{"compound": "ordered Hf0.5Zr0.5O2", "space_group": "#7", "system": "Sr incorporated on the Hf sublattice adjacent to N incorporated on the O sublattice, polar orthorhombic phase, Hf and Zr in alternate (001) planes, charge 0, spin 1/2, on the O site with 2 Hf and 1 Zr at a mean 2.11 Å, about C1 symmetry, nucleus: O with 2 Hf at 1.99 to 2.18 Å and 1 Zr at 2.12 Å, 2.72 Å from the atom with the most spin", "method": "PBEsol on HSE06 geometries", "¹⁷O hyperfine coupling (A_xx + A_yy + A_zz)/3 [MHz]": -5.74, "axial component of the ¹⁷O hyperfine tensor, (A∥ − A_iso)/2 [MHz]": -3.95, "¹⁷O C_Q [MHz]": 0.84, "∫(ρ↑ − ρ↓) dV over the atom's Voronoi cell [electrons]": 0.024}
{"compound": "o-hafnium(IV) oxide", "space_group": "#29", "system": "Y incorporated on the Hf sublattice adjacent to Ti incorporated on the Hf sublattice, charge 0, spin 1/2, about C1 symmetry, nucleus: O with 3 Hf at 2.05 to 2.15 Å, 2.71 Å from the atom with the most spin", "method": "r2SCAN on HSE06 geometries", "remark": "a lower, rearranged state exists; the electron may be partly the host's own; in a test radical the isotropic part was over 25% off the all-electron value", "¹⁷O hyperfine coupling (A_xx + A_yy + A_zz)/3 [MHz]": -8.22, "axial component of the ¹⁷O hyperfine tensor, (A∥ − A_iso)/2 [MHz]": -7.95}
{"compound": "rutile titanium(IV) oxide", "space_group": "#136", "system": "vanadium incorporated on the Ti sublattice, charge 0, spin 1/2, about C2v symmetry, nucleus: O with 2 Ti at 1.90 to 1.98 Å and 1 V at 1.96 Å, 1.96 Å from the atom with the most spin, mean of 4 alike", "method": "HSE06", "remark": "its structure isn't quite that of the measured centre", "¹⁷O hyperfine coupling (A_xx + A_yy + A_zz)/3 [MHz]": 3.66, "axial component of the ¹⁷O hyperfine tensor, (A∥ − A_iso)/2 [MHz]": -3.84, "¹⁷O C_Q [MHz]": -1.95, "η": 0.81, "∫(ρ↑ − ρ↓) dV over the atom's Voronoi cell [electrons]": 0.012, "local s-channel spin population (PAW-sphere projection) [electrons]": -0.001}
{"compound": "cubic yttrium sesquioxide", "space_group": "#206", "system": "Hf incorporated on the Y sublattice adjacent to F incorporated on the O sublattice, charge -2, spin 1, on the Y site with 6 O at a mean 2.28 Å, about C1 symmetry, nucleus: O with 4 Y at 2.21 to 2.32 Å, 2.23 Å from the atom with the most spin", "method": "HSE06", "¹⁷O hyperfine coupling (A_xx + A_yy + A_zz)/3 [MHz]": -8.09, "axial component of the ¹⁷O hyperfine tensor, (A∥ − A_iso)/2 [MHz]": -1.86, "¹⁷O C_Q [MHz]": 0.94, "η": 0.80, "∫(ρ↑ − ρ↓) dV over the atom's Voronoi cell [electrons]": 0.069, "local s-channel spin population (PAW-sphere projection) [electrons]": 0.002}
{"compound": "MgO", "space_group": "Fm-3m", "system": "F on O's site next to Ga on Mg's site, charge +1, spin 1/2, about C4v symmetry, nucleus: O with 1 Ga at 1.94 Å and 5 Mg at 2.15 Å, 1.94 Å from the atom with the most spin", "method": "DD-PBE0 on HSE06 geometries", "remark": "this charge is never the stable one", "¹⁷O hyperfine coupling (A_xx + A_yy + A_zz)/3 [MHz]": -27.8, "axial component of the ¹⁷O hyperfine tensor, (A∥ − A_iso)/2 [MHz]": -3.71, "¹⁷O C_Q [MHz]": -2.56, "∫(ρ↑ − ρ↓) dV over the atom's Voronoi cell [electrons]": 0.020}
{"compound": "wurtzite zinc monoxide", "system": "Na incorporated on the Zn sublattice adjacent to Na incorporated on the Zn sublattice, charge -1, spin 1/2, about Cs symmetry, nucleus: O with 2 Zn at 1.98 Å and 2 Na at 2.25 to 2.27 Å, with the most spin", "method": "DD-PBE0 on HSE06 geometries", "¹⁷O hyperfine coupling (A_xx + A_yy + A_zz)/3 [MHz]": -43.9, "axial component of the ¹⁷O hyperfine tensor, (A∥ − A_iso)/2 [MHz]": -125, "¹⁷O C_Q [MHz]": -14.6, "∫(ρ↑ − ρ↓) dV over the atom's Voronoi cell [electrons]": 0.856}
{"compound": "beta-gallium sesquioxide", "system": "Ca incorporated on the Ga sublattice adjacent to Al incorporated on the Ga sublattice, charge +1, spin 1, on the Ga site with 6 O at a mean 2.00 Å and the Ga site with 6 O at a mean 2.00 Å, about C1 symmetry, nucleus: O with 2 Ga at 1.90 to 2.07 Å and 1 Ca at 2.31 Å, with the most spin", "method": "HSE06", "¹⁷O hyperfine coupling (A_xx + A_yy + A_zz)/3 [MHz]": -27.3, "axial component of the ¹⁷O hyperfine tensor, (A∥ − A_iso)/2 [MHz]": -63.2, "¹⁷O C_Q [MHz]": -14.2, "η": 0.55, "∫(ρ↑ − ρ↓) dV over the atom's Voronoi cell [electrons]": 0.855, "local s-channel spin population (PAW-sphere projection) [electrons]": 0.013}
{"compound": "α-aluminum(III) oxide", "space_group": "#167", "system": "native O interstitial adjacent to Si incorporated on the Al sublattice, charge 0, spin 1/2, about C1 symmetry, nucleus: O with 4 Al at 1.86 to 1.98 Å, 4.04 Å from the atom with the most spin", "method": "r2SCAN on HSE06 geometries", "remark": "this charge is never the stable one; in a test radical the isotropic part was over 25% off the all-electron value", "¹⁷O hyperfine coupling (A_xx + A_yy + A_zz)/3 [MHz]": -21.9, "axial component of the ¹⁷O hyperfine tensor, (A∥ − A_iso)/2 [MHz]": -5.86}